First-principles data

| compound | symmetry | functional | result |
|---|---|---|---|
| CuAl6 | C2/m | PBEsol | length of lattice vector a 11.98 angstrom; b 2.776 angstrom; c 6.921 angstrom |
| ordered YSc1.5In1.5N4 | Pmm2, no. 25 | PBE | bulk modulus K 170 GPa |